Relaxed structures from a DFT study of interstitial O near the interface of Al2O3 on Ga-terminated GaAs(001)

They can include metastable forms and reference structures, such as a clean host or a free molecule. Learned potentials proposed many of the starting structures, and made any amorphous part.

A periodic cell (Al112As96Ga112H4O191, charge -2), relaxed in HSE06:
515
Lattice="11.3358 11.3358 0 -11.3358 11.3358 0 -0.0466 0.1965 31.2178" pbc="T T T"
O 1.805 4.148 0.203
Ga -2.675 8.682 0.161
Ga 8.693 8.734 0.167
Ga -8.785 8.814 0.207
Ga 2.575 8.817 0.233
O 1.752 15.4 0.196
Ga 0.136 11.233 0.313
Ga -3.166 14.089 0.265
Ga 8.163 14.066 0.261
Ga -5.552 16.827 0.329
Ga 0.072 22.551 0.328
Ga 5.759 16.766 0.351
Ga -6.086 11.79 0.493
Ga 5.267 11.823 0.493
Ga 2.862 2.919 0.963
Ga 2.895 14.288 1
As 1.259 18.45 1.345
As -1.525 4.288 1.391
As 7.042 7.27 1.449
As -1.524 15.633 1.388
As 1.258 7.147 1.476
As -4.276 7.246 1.457
As -7.256 10.046 1.714
As -1.448 10.048 1.741
As 4.097 10.06 1.703
As -1.369 21.286 1.809
As 1.33 1.35 1.874
As 1.357 12.661 1.871
As -4.377 12.79 1.868
As 6.97 12.792 1.885
As 4.375 4.425 1.977
As 4.309 15.865 2.046
Ga -2.887 5.74 2.919
Ga -2.936 17.066 2.9
Ga -0.117 2.952 2.998
Ga 2.694 5.838 3.042
Ga -5.698 8.602 2.994
Ga 5.611 8.601 2.995
Ga -0.133 14.237 2.974
Ga -0.04 8.53 3.058
Ga 8.486 11.333 3.139
Ga -2.891 11.377 3.205
Ga 0.166 19.618 3.248
Ga -8.555 11.392 3.289
Ga 2.782 11.356 3.295
Ga 5.674 14.326 3.291
Ga 2.473 17.344 3.259
Ga -5.631 14.28 3.353
O 1.289 18.428 4.343
As -1.489 7.119 4.448
As 1.346 15.488 4.447
As -1.652 18.463 4.436
As -1.506 1.551 4.497
As 1.326 4.345 4.455
As -7.068 7.228 4.474
As 4.163 7.226 4.464
As -4.334 9.962 4.534
As 6.996 9.968 4.518
As -1.509 12.886 4.518
As -4.196 4.413 4.567
As 1.325 9.923 4.585
As -7.126 12.845 4.629
As 4.224 12.831 4.611
As -4.203 15.745 4.578
As 1.327 21.362 4.599
Ga 0.2 17.333 5.578
Ga -0.078 0.136 5.926
Ga 2.737 2.946 5.948
Ga -0.069 5.745 5.91
Ga -5.705 5.802 5.903
Ga 5.599 5.798 5.895
Ga -2.895 8.534 5.915
Ga 8.387 8.535 5.926
Ga -0.076 11.436 5.915
Ga 2.733 19.861 5.889
Ga -2.861 2.94 5.967
Ga 2.789 8.577 5.981
Ga -5.712 11.403 6.01
Ga 5.634 11.404 5.971
Ga 2.745 14.209 5.968
Ga -2.806 14.335 6.025
As 4.194 4.365 7.331
As -1.485 9.995 7.325
As 9.853 9.988 7.311
As 4.187 15.7 7.315
As -1.341 15.786 7.291
As 1.341 1.513 7.382
As -1.454 4.342 7.386
As -4.311 7.169 7.388
As 1.35 7.154 7.361
As 6.996 7.153 7.394
As -7.163 9.98 7.36
As 4.197 10.003 7.391
As 1.327 12.811 7.396
As -4.278 12.87 7.361
As 7.043 12.853 7.37
As 1.37 18.51 7.413
Ga 8.468 11.406 8.745
Ga -0.118 14.285 8.749
Ga -2.86 17.026 8.735
Ga -0.065 2.918 8.801
Ga -2.897 5.743 8.788
Ga 2.788 5.761 8.77
Ga -5.735 8.613 8.783
Ga -0.061 8.601 8.769
Ga 5.605 8.585 8.803
Ga -8.547 11.409 8.774
Ga -2.877 11.426 8.757
Ga 2.763 11.407 8.799
Ga -5.729 14.27 8.764
Ga 5.587 14.278 8.751
Ga 2.788 17.096 8.778
Ga -0.06 19.936 8.779
As 1.37 4.341 10.17
As -1.488 7.185 10.189
As 4.171 7.19 10.223
As -4.286 10.021 10.178
As 1.358 9.99 10.241
As 7.048 10.019 10.178
As -7.139 12.842 10.187
As -1.474 12.821 10.208
As 4.196 12.839 10.187
As 9.855 12.812 10.212
As -4.312 15.671 10.211
As 1.363 15.656 10.151
As 7.013 15.664 10.216
As -1.507 18.513 10.172
As 4.19 18.527 10.213
As 1.36 21.348 10.228
Ga -0.039 17.103 11.529
Ga 2.757 2.913 11.576
Ga -5.722 5.793 11.617
Ga -0.037 5.77 11.557
Ga 5.616 5.785 11.612
Ga -2.899 8.608 11.611
Ga 8.438 8.596 11.605
Ga -5.695 11.428 11.591
Ga -0.051 11.434 11.648
Ga 5.64 11.426 11.589
Ga -2.932 14.198 11.62
Ga 2.746 14.249 11.57
Ga 8.403 14.197 11.624
Ga -0.043 0.097 11.652
Ga 2.771 8.584 11.69
Ga 2.775 19.926 11.667
As -1.442 4.311 12.927
As -1.439 15.65 12.919
As 4.15 4.35 12.96
As -7.08 10.036 13.039
As 4.257 10.036 13.044
As 4.147 15.684 12.954
As 1.328 18.46 13.046
As 1.379 1.534 13.062
As 1.328 7.123 13.068
As -4.346 7.255 13.053
As 6.984 7.254 13.051
As -1.456 9.976 13.058
As -4.342 12.798 13.11
As 6.992 12.796 13.109
As 1.378 12.865 13.06
As -1.458 21.311 13.051
Ga -2.846 5.76 14.249
Ga -2.845 17.094 14.242
Ga -0.06 2.984 14.442
Ga -8.449 11.493 14.439
Ga 2.885 11.494 14.441
Ga -5.849 14.285 14.406
Ga -0.062 14.32 14.435
Ga 5.484 14.287 14.403
Ga 2.777 17.042 14.445
Ga 2.781 5.701 14.457
Ga -0.03 8.588 14.502
Ga -2.9 11.317 14.494
Ga 8.438 11.314 14.492
Ga -0.026 19.921 14.49
Ga -5.787 8.617 14.589
Ga 5.55 8.615 14.591
As -4.35 4.445 15.586
As -4.348 15.782 15.585
As -1.497 7.047 15.837
As -9.753 9.956 15.785
As 1.584 9.958 15.79
As -1.464 12.828 15.805
As 9.871 12.826 15.805
As -1.496 18.383 15.83
As 4.004 7.206 15.9
As 4.003 18.542 15.894
As 1.359 4.313 15.966
As -7.224 12.987 15.999
As 4.112 12.988 15.999
As 1.359 15.65 15.959
As -4.248 9.956 16.088
As 7.088 9.956 16.087
Ga -3.118 14.227 16.896
Ga 8.218 14.227 16.897
Ga -5.72 5.828 17.048
Ga 5.619 5.828 17.049
Ga -11.109 11.527 16.977
Ga 0.226 11.529 16.979
Ga -5.522 11.736 17.227
Ga 5.814 11.736 17.228
Ga 0.163 5.978 17.333
Ga -3.134 8.026 17.348
Ga 0.162 17.313 17.327
Ga -3.132 19.362 17.345
Ga 2.379 2.723 17.612
Ga 2.378 14.061 17.61
Ga 2.646 8.583 17.691
Ga 2.647 19.918 17.688
O 0.905 7.679 17.919
O -4.343 13.115 17.898
O 6.994 13.115 17.899
O 0.906 19.014 17.916
O -4.673 7.164 17.963
O 6.664 7.165 17.963
H -6.314 16.099 18.054
H 5.019 16.099 18.052
O -10.044 12.57 18.194
O 1.292 12.571 18.194
O -0.164 10.409 18.437
O -0.164 21.745 18.436
O -2.629 3.685 18.466
O -2.63 15.022 18.466
O -7.024 8.391 18.655
O 4.313 8.392 18.656
O -6.536 11.222 18.697
O 4.799 11.224 18.699
Al -0.232 8.704 18.816
Al -0.231 20.039 18.813
O -0.083 5.079 18.932
O -1.91 8.014 18.866
O -0.083 16.414 18.927
O -1.909 19.35 18.864
O 2.821 3.884 19.015
O 2.821 15.221 19.015
O -9.012 9.983 19.222
O 2.325 9.984 19.223
Al -5.523 7.618 19.549
Al 5.814 7.62 19.548
Al -3.789 13.776 19.504
Al 7.547 13.776 19.505
Al -10.213 11.29 19.555
Al 1.124 11.29 19.556
Al -1.31 3.877 19.69
Al -1.31 15.213 19.687
Al -7.312 9.748 19.794
Al 4.025 9.75 19.795
Al 1.378 4.751 20.132
Al -6.12 12.118 20.111
Al 5.214 12.121 20.113
O -4.95 15.116 20.086
O 6.386 15.117 20.086
Al -6.954 15.381 20.086
Al 4.382 15.383 20.086
Al 1.378 16.088 20.129
O 4.925 6.059 20.234
O 4.925 17.393 20.232
O -2.205 2.31 20.324
O 1.886 6.592 20.296
O -4.412 12.088 20.326
O 6.923 12.09 20.326
O -2.204 13.643 20.321
O 1.887 17.928 20.294
O 0.338 3.17 20.36
O -3.993 6.912 20.407
O 6.072 9.306 20.45
O 0.338 14.506 20.357
O -3.993 18.249 20.406
O -5.263 9.304 20.45
Al -2.455 7.692 20.582
O -0.018 8.594 20.591
Al -2.455 19.03 20.579
O -0.017 19.932 20.589
O -6.981 13.561 20.688
O 4.354 13.564 20.69
Al -4.111 5.202 20.814
O -0.434 11.279 20.781
O 10.9 11.283 20.78
Al -4.111 16.539 20.811
O -2.297 4.918 20.864
O -2.297 16.253 20.861
O -9.478 12.221 21.004
O 1.859 12.222 21.003
Al 3.47 6.692 21.052
O -2.597 9.37 21.112
O 8.739 9.373 21.109
Al 3.47 18.025 21.052
O -7.497 8.44 21.168
O 3.837 8.443 21.168
Al -4.004 10.501 21.211
Al 7.332 10.503 21.211
O -7.053 11.015 21.184
O 4.282 11.017 21.188
O 3.089 4.653 21.286
O 3.092 15.991 21.287
Al 0.575 7.072 21.414
Al -1.596 12.458 21.357
Al 9.739 12.46 21.36
Al 0.576 18.409 21.411
Al -0.93 9.797 21.592
O 0.3 16.633 21.646
Al -0.929 21.135 21.588
Al 0.899 2.205 21.674
O 0.301 5.296 21.651
Al 0.899 13.542 21.671
Al -7.944 12.518 21.818
Al 3.391 12.521 21.823
O -1.448 7.141 22.049
O -1.448 18.478 22.044
O -2.768 11.576 22.229
O 8.565 11.579 22.23
Al -6.307 9.265 22.251
Al 5.026 9.269 22.25
Al -1.348 5.268 22.393
Al -1.348 16.604 22.388
O -4.58 5.206 22.53
O -4.577 16.543 22.528
O -0.567 1.844 22.624
O -0.566 13.179 22.62
O 2.164 2.74 22.821
O -4.861 10.324 22.846
O 6.473 10.326 22.846
O 2.167 14.074 22.817
O 3.549 6.556 22.921
O 3.549 17.891 22.923
Al 2.987 4.48 23.043
O 1.055 7.683 23.018
O -5.293 7.871 23.043
O 6.041 7.874 23.041
Al 2.99 15.816 23.043
O 1.055 19.019 23.015
O -2.314 3.857 23.313
Al -5.944 6.184 23.339
Al 5.393 6.186 23.332
O -0.582 9.684 23.323
O -4.661 13.448 23.268
O 6.672 13.451 23.272
O -2.313 15.19 23.309
O -0.581 21.023 23.319
O -7.347 12.19 23.454
O 3.989 12.192 23.459
Al -4.104 15.132 23.512
Al 7.23 15.134 23.517
O -7.609 9.405 23.601
O 3.726 9.405 23.602
O -6.7 15.715 23.627
O 4.635 15.714 23.635
Al -0.684 7.623 23.827
Al 2.648 7.921 23.799
Al -3.673 11.681 23.758
Al 7.66 11.684 23.76
Al -0.685 18.961 23.822
Al 2.647 19.259 23.799
Al -1.497 2.459 24.001
O -0.703 5.828 24.021
Al -1.496 13.792 23.997
O -0.704 17.165 24.016
Al -4.197 8.861 24.096
Al 7.136 8.866 24.095
O -9.844 12.017 24.272
O 1.492 12.013 24.267
Al -5.998 12.95 24.28
Al 5.338 12.954 24.286
Al 0.384 10.658 24.473
Al -8.253 10.896 24.452
Al 3.084 10.895 24.455
Al 0.383 21.996 24.471
Al 1.537 2.571 24.611
O 2.023 4.441 24.556
O -3.086 10.188 24.568
O 8.249 10.19 24.565
Al 1.538 13.904 24.606
O 2.024 15.775 24.555
O -2.558 7.812 24.682
O -2.561 19.148 24.675
O -2.57 12.726 24.833
O 8.763 12.729 24.834
O -0.177 14.42 24.945
O -0.179 3.086 24.953
O 1.768 9.683 25.011
O 1.767 21.019 25.005
O -6.027 6.288 25.087
O 5.314 6.287 25.081
O -4.909 11.829 25.205
O 6.425 11.83 25.207
O -4.506 15.552 25.157
O 6.828 15.557 25.161
Al -0.466 4.806 25.393
Al -6.31 15.791 25.416
Al 5.023 15.793 25.427
Al -0.465 16.139 25.383
O 2.32 7.181 25.471
Al -1.851 9.38 25.504
O -6.652 13.982 25.516
O 4.686 13.982 25.527
O 2.317 18.518 25.47
Al -1.853 20.718 25.5
O -0.312 8.175 25.565
O -5.218 8.958 25.626
O 6.115 8.961 25.628
O -0.315 19.514 25.557
O -0.724 10.774 25.821
O -0.726 22.111 25.818
O -7.343 11.401 25.923
O 3.992 11.397 25.929
Al 2.241 5.458 26.022
Al 2.24 16.794 26.019
Al 1.334 8.463 26.232
Al 1.329 19.801 26.229
O -1.943 5.136 26.32
Al -5.474 7.336 26.348
Al 5.866 7.336 26.341
O -1.943 16.463 26.312
O 2.026 2.299 26.367
Al -5.681 10.53 26.373
Al 5.653 10.53 26.384
Al -3.537 12.474 26.416
Al 7.797 12.481 26.416
O 2.024 13.627 26.359
Al -2.372 7.1 26.501
Al -2.374 18.434 26.491
O 3.757 4.864 26.62
Al -7.632 13.065 26.599
Al 3.701 13.062 26.604
O 3.751 16.203 26.632
Al -3.724 4.573 26.727
O 0.62 5.229 26.727
Al -3.722 15.902 26.724
O 0.618 16.562 26.718
O -3.991 6.51 26.823
O -3.99 17.841 26.817
O -3.423 14.104 27.026
O 7.912 14.112 27.026
O -2.456 8.907 27.093
O -2.466 20.241 27.085
Al 10.536 11.089 27.549
O -6.716 7.244 27.585
O 4.622 7.246 27.576
Al -0.797 11.083 27.552
O -4.636 11.482 27.599
O 6.7 11.485 27.599
O 2.086 9.018 27.748
O 2.083 20.358 27.743
Al 0.855 2.304 27.768
O 4.816 9.848 27.849
O -6.515 9.85 27.83
O -2.253 12.021 27.789
O 9.085 12.036 27.779
Al 0.854 13.629 27.76
O -5.309 15.865 27.761
O 6.027 15.871 27.768
O -0.672 3.166 27.981
O -1.388 6.916 27.987
O -10.645 11.898 28.011
O 0.698 11.886 28.011
O -0.675 14.487 27.968
O -1.382 18.252 27.968
Al -0.951 5.171 28.088
Al -0.947 16.506 28.07
Al 4.479 5.548 28.236
O -6.987 13.011 28.212
O 4.335 12.999 28.22
Al 4.478 16.886 28.256
Al -2.331 2.643 28.411
Al -7.596 8.548 28.376
Al 3.74 8.535 28.387
Al -2.332 13.978 28.414
O -0.326 9.692 28.496
O -0.331 21.03 28.487
O -2.747 4.516 28.698
O -2.752 15.848 28.69
Al -1.678 8.545 28.767
Al -6.532 11.306 28.781
Al 4.794 11.306 28.796
Al -1.691 19.884 28.755
Al 1.416 10.346 28.919
Al -9.922 10.359 28.913
O 2.942 5.461 28.989
O 2.951 16.778 29.028
O 1.867 2.856 29.097
O 1.866 14.182 29.081
Al -3.652 11.45 29.217
Al 7.68 11.456 29.216
Al -4.424 4.838 29.276
O -8.33 11.306 29.268
O 3 11.299 29.304
Al -4.427 16.17 29.269
Al -8.208 13.061 29.527
Al 3.122 13.063 29.544
O 0.066 5.328 29.579
O 0.06 16.65 29.557
Al 1.702 4.605 29.75
O -5.72 5.965 29.742
O 5.61 5.967 29.722
O -2.912 9.839 29.707
O 8.424 9.857 29.694
Al 1.691 15.921 29.756
O -3.054 13.183 29.865
O 8.28 13.181 29.859
O -7.79 8.55 30.049
O 3.518 8.492 30.061
O -5.336 11.445 30.073
O 5.998 11.45 30.076
H -0.582 0.95 30.401
H -0.57 12.255 30.382
O -1.597 19.054 30.43
O -1.548 7.722 30.459
O 1.165 10.111 30.692
O 1.168 21.497 30.682
O 6.917 15.545 30.904
O -4.426 15.564 30.908
O -7.397 13.308 31.041
O 3.947 13.321 31.05
Ga -0.486 6.25 31.143
Ga -0.49 17.611 31.099
